First-principles data

We ran DFT-r2SCAN on the (1 1 0) facet of Nb6RhPd (Pm-3) (top layer half a plane of Nb, then RhPd) and found that its workfunction is 4.08 eV.